## equilibrium [SiF4(H2O)2](aq) + F⁻(aq) ⇌ [SiF5(H2O)]⁻(aq) + H2O
PBE0-D3(BJ)/SMD//B3LYP-D4 with no outer waters results
remark: the same calculation in ωB97M-V/SMD missed its lab check; the method's mean absolute error on like measurements is 8.8 log units
log10 of the stability constant at 25 °C: 21.7